First-principles data

When an N-Ga2Al dangling bond near the polar Al0.25Ga0.75N/SiO2 interfaces (0.8 Å into the Al0.25Ga0.75N from interface 2, the N face, (000-1), of Al0.25Ga0.75N against SiO2, total charge 0, reaction: N-H + H′2 → N-H′ + HH′) is calculated with RPBE (remark: one path at one site in one model; not checked against measurements), the energy barrier from the initial state to the transition state is 2.33 eV, the reverse barrier is 2.33 eV and the reaction energy is 0.00 eV.
When a Si dangling bond back-bonded to two O and one Ge near the SiO2/Ge(001) interface (1.1 Å into the amorphous SiO2 from interface 2, total charge 0, reaction: Si• + HCl → Si-Cl + H) is calculated with HISS (remark: one path at one site in one model; not checked against measurements), the energy barrier from the initial state to the transition state is 0.26 eV.
We ran HISS on a near-interface N dangling bond back-bonded to two Si for Si3N4 on polar Al0.25Ga0.75N faces (2.7 Å into the amorphous Si3N4 from interface 1, the metal face, (0001), of Al0.25Ga0.75N against Si3N4, total charge +1, reaction: among the atoms of N-H + H on an anion, a step that breaks Al-H, N-H and N-H and forms H-H and N-H) (remark: one path at one site in one model; a more direct path may be much lower; not checked against measurements) and found that its energy barrier from the initial state to the transition state is 2.65 eV and its reverse barrier is 2.56 eV.
When three-coordinated Si defect (2 × Si, 1 × O neighbors) near the interface of Si(001) with Al2O3 (0.6 Å into the Si from interface 1, the upper (001) face of Si against Al2O3, total charge 0, reaction: Si-H + NH3 → Si-NH2 + H2) is calculated with RPBE (remark: one path at one site in one model; the bonds that change differ from those named; not checked against measurements), the energy barrier from the initial state to the transition state is 0.88 eV.
When a regular Hf-O bond near the interface of orthorhombic Hf0.5Zr0.5O2(100) on amorphous Al2O3 (0.0 Å into the amorphous Al2O3 from interface 1, total charge 0, reaction: among the atoms of Hf-O + H2O, a step that breaks Al-O, Al-O, Al-O and O-H and forms Zr-O, Hf-O, Al-O, Al-O, Al-O and O-H) is calculated with RPBE (remark: one path at one site in one model; a more direct path may be much lower; not checked against measurements), the energy barrier from the initial state to the transition state is 1.34 eV and the reverse barrier is 0.97 eV.
When a vacant O site near the boundary between HfO2/SiO2 and a Si0.5Ge0.5(001) layer constrained to the in-plane Si lattice constant (0.3 Å into the Si0.5Ge0.5 from interface 1, the upper (001) face of Si0.5Ge0.5 against SiO2, total charge 0, reaction: Si-Si + H2O → Si-OH + H-Si) is calculated with HISS (remark: one path at one site in one model; the molecule starts bonded to another atom; not checked against measurements), the energy barrier from the initial state to the transition state is 3.53 eV and the reaction energy is 1.68 eV.
When an O vacancy near the interface of amorphous Al2O3 on β-Ga2O3(-201) (6.0 Å into the β-Ga2O3 from interface 2, total charge +1, reaction: H in the O vacancy → the vacancy + H on a nearby anion) is calculated with r2SCAN (remark: one path at one site in one model; not checked against measurements), the energy barrier from the initial state to the transition state is 1.82 eV, the reverse barrier is 0.84 eV and the reaction energy is 0.98 eV.
We ran LC-ωPBE on a Si dangling bond (backed by three Si, a centre of the Pb family) near the interface of SiO2/Si(001) (0.9 Å into the Si from interface 1, total charge 0, reaction: Si• + H2 → Si-H + H) (remark: one path at one site in one model; the released atom ends up bonded, not free; the same calculation in HSE06 missed its lab check) and found that its energy barrier from the initial state to the transition state is 0.82 eV.